First-principles data

crystal, space group, theory, result
orthorhombic Ca3Pd2Pt, Cmmm, r2SCAN, D(EF) with spin-orbit interaction 0.32 per eV per atom
Zr6SnN, R-3, r2SCAN, D(EF) with spin-orbit interaction 0.51 per eV per atom
hexagonal HfRh6As4, P-6m2, r2SCAN, D(EF) with spin-orbit interaction 0.48 per eV per atom
cubic NiCuSb, F-43m, r2SCAN, D(EF) with spin-orbit interaction 0.48 per eV per atom
rhombohedral Zr2BiAs, R-3m, r2SCAN, D(EF) with spin-orbit interaction 0.40 per eV per atom
tetragonal LaRuIrSi2, I-4m2, r2SCAN, D(EF) with spin-orbit interaction 0.45 per eV per atom; cohesive energy with SOC 6.19 eV/atom
tetragonal Pd7AuP2, I4/mmm, r2SCAN, D(EF) with spin-orbit interaction 0.50 per eV per atom
monoclinic CeSbOSe2, P21/m, r2SCAN, D(EF) with spin-orbit interaction 0.62 per eV per atom
rhombohedral LaY3Au4, R-3m, r2SCAN, D(EF) with spin-orbit interaction 0.49 per eV per atom
hexagonal ZrFeSb, P63mc, r2SCAN, D(EF) with spin-orbit interaction 0.35 per eV per atom
monoclinic Mg4IrAg, C2/m, r2SCAN, D(EF) with spin-orbit interaction 0.30 per eV per atom
Hf3Ir2AuAl3, P-62m, r2SCAN, D(EF) with spin-orbit interaction 0.18 per eV per atom
monoclinic BaNiSn, C2/m, r2SCAN, D(EF) with spin-orbit interaction 0.60 per eV per atom
tetragonal Ba2MgZnSb4, I-4m2, r²SCAN+rVV10, D(EF) with spin-orbit interaction 0.009 per eV per atom
Y2Ir4InSn3, P-4m2, r2SCAN, D(EF) with spin-orbit interaction 0.58 per eV per atom
tetragonal Y2RuSn, P4/mmm, r2SCAN, D(EF) with spin-orbit interaction 0.37 per eV per atom